DFT results

Q: What does r²SCAN give for Hf2Ru3In in P4/mmm?
A: The colour parameter L* is 74, the CIELAB a* is -2, the b* is -1 and the CIELAB chroma is 2.

Task: estimate the r²SCAN result for LaPt in Cmcm.
Answer: colour parameter L* 71, CIELAB a* 1, b* -5 and CIELAB chroma 5

Task: estimate the r²SCAN result for VW2Mo2 in C2/m.
Answer: colour parameter L* 80, CIELAB a* 1, b* 0.00 and CIELAB chroma 1

Q: What does r²SCAN give for Ba2AuIn7 in P4mm?
A: The colour parameter L* is 81, the CIELAB a* is 0.00, the b* is -1 and the CIELAB chroma is 1.

Task: estimate the r²SCAN result for thorium monosulfide in Fm-3m.
Answer: colour parameter L* 88, CIELAB a* -6, b* 30 and CIELAB chroma 31

Q: What does r²SCAN give for La2Pd3Cu in Pmm2?
A: The colour parameter L* is 75, the CIELAB a* is -3, the b* is -2 and the CIELAB chroma is 3.

Task: estimate the r²SCAN result for ScMg2Zr in P4mm.
Answer: colour parameter L* 83, CIELAB a* -1, b* 1 and CIELAB chroma 2

Task: estimate the r²SCAN result for Mg3RuAg2In3 in P-62m.
Answer: colour parameter L* 81, CIELAB a* 0.00, b* -4 and CIELAB chroma 4

Q: What does r²SCAN give for YAuAs2 in Cmce?
A: The colour parameter L* is 77, the CIELAB a* is 0.00, the b* is 4 and the CIELAB chroma is 4.

Task: estimate the r²SCAN result for SrIrZn2Ga in P4/mmm.
Answer: colour parameter L* 68, CIELAB a* 1, b* -6 and CIELAB chroma 6

Q: What does r²SCAN give for TaAgAu4 in P4/mmm?
A: The colour parameter L* is 83, the CIELAB a* is 5, the b* is 15 and the CIELAB chroma is 16.

Task: estimate the r²SCAN result for PdAg2Zn6 in P-62m.
Answer: colour parameter L* 85, CIELAB a* 6, b* 3 and CIELAB chroma 7

Task: estimate the r²SCAN result for Hf3CuN in Cmcm.
Answer: colour parameter L* 77, CIELAB a* -3, b* 9 and CIELAB chroma 9

Task: estimate the r²SCAN result for V5Rh4Ir in P4/mmm.
Answer: colour parameter L* 85, CIELAB a* -1, b* 0.00 and CIELAB chroma 1

Task: estimate the r²SCAN result for Y2GaS in Cmcm.
Answer: colour parameter L* 70, CIELAB a* 0.00, b* 3 and CIELAB chroma 3

Q: What does r²SCAN give for Nb2MoGa2 in P4/mbm?
A: The colour parameter L* is 77, the CIELAB a* is 2, the b* is 0.00 and the CIELAB chroma is 2.

Q: What does r²SCAN give for ScAl2Ge in P4/mmm?
A: The colour parameter L* is 85, the CIELAB a* is -1, the b* is 2 and the CIELAB chroma is 2.

Task: estimate the r²SCAN result for Fe3RhO in Pm-3m.
Answer: colour parameter L* 78, CIELAB a* 3, b* -8 and CIELAB chroma 8

Q: What does r²SCAN give for C15 TaV2?
A: The colour parameter L* is 84, the CIELAB a* is -1, the b* is -1 and the CIELAB chroma is 1.

Q: What does r²SCAN give for LaNi2Zn2 in I4/mmm?
A: The colour parameter L* is 82, the CIELAB a* is 0.00, the b* is -2 and the CIELAB chroma is 2.

Task: estimate the r²SCAN result for MgPdGa2 in Cmcm.
Answer: colour parameter L* 81, CIELAB a* 6, b* 2 and CIELAB chroma 6

Task: estimate the r²SCAN result for Sr2Ni2As2N in C2/m.
Answer: colour parameter L* 67, CIELAB a* 6, b* 5 and CIELAB chroma 8

Task: estimate the r²SCAN result for YSnS in P4/nmm.
Answer: colour parameter L* 69, CIELAB a* 13, b* 8 and CIELAB chroma 15

Q: What does r²SCAN give for Sc2Mg2Cu2AuZn in P-4m2?
A: The colour parameter L* is 74, the CIELAB a* is 8, the b* is 11 and the CIELAB chroma is 13.